Computed values

BaF$_{2}$(111) slab, reaction BaH* + F* + SiH4(g) → BaH2* + SiH3F(g) at a top Ba atom (originally bonded to 7 F), 1.48 nm² cell | ωB97M-V//r²SCAN+rVV10 (remark: not checked against measurements) | reaction energy for uptake of the ligand: 1.30 eV
GaN(0001) with 0.75 ML F (relative to top-layer Ga), reaction Ga(NMe2)* + F* + Ga(NMe2)3(g) → Ga(NMe2)2* + GaF(NMe2)2(g) at a top Ga atom (originally bonded to 3 N and 3 F), 1.40 nm² cell | RPBE//r²SCAN+rVV10 (remark: not checked against measurements; a state may be metastable; the polar slab has an unscreened field) | reaction energy for uptake of the ligand: 0.28 eV
LaCl$_{3}$(10$\bar{1}$0) slab, reaction La(OH)2* + Cl* + H2O(g) → La(OH)3* + HCl(g) at a top La atom (originally bonded to 8 Cl), 1.96 nm² cell | ωB97M-V//r²SCAN+rVV10 (remark: not checked against measurements) | reaction energy for uptake of the ligand: 0.61 eV
PbF$_{2}$ (β polymorph), (111) surface, reaction Pb* + F* + HNMe2(g) → Pb(NMe2)* + HF(g) at a top Pb atom (originally bonded to 7 F), 1.35 nm² cell | ωB97M-V//r²SCAN+rVV10 (remark: not checked against measurements; may include a rearrangement of the surface) | reaction energy for uptake of the ligand: 1.57 eV